First-principles data

We ran PBEsol on tetragonal Mg$_2$PdZn (P4/mmm) (ε_[001] = +0.5%, uniaxial) (remark: without LO-TO splitting) and found that its top zone-centre optical mode is 295 1/cm. When Na2SnPbI6 (P4/mmm) (at 6 GPa) is calculated with PBEsol, the a is 8.097 Å, the c-axis length is 5.763 Å, the mass per unit volume is 4.981 g cm⁻³, the mean NN distance is 3.090 Å, the minimum first-shell coordination distance d$_{min}$ of Sn is 2.831 Å and the longest Sn–neighbour distance in the first coordination sphere is 2.882 Å.